Computed values

The B_Al defect in AlAs (charge state q = 0) was studied in hybrid DFT (HSE06), where its radial distance R of the 4 nearest As atoms from B equals 2.17 Å and its B–As stretching force constant for the 4 nearest As neighbors equals 4.4 eV/Å².